Calculated properties

cesium tin lead antimonide (Cs4SnPb3Sb4) (space group P3m1, trigonal) / DFT (PBEsol) / transverse acoustic velocity vT in polycrystalline form: 1.346 km s⁻¹ / Debye temperature from elastic constants: 129.4 K
AsIn3P2 (space group Imm2, orthorhombic) / DFT (PBEsol) / transverse acoustic velocity vT in polycrystalline form: 2.447 km s⁻¹ / Debye temperature from elastic constants: 273.4 K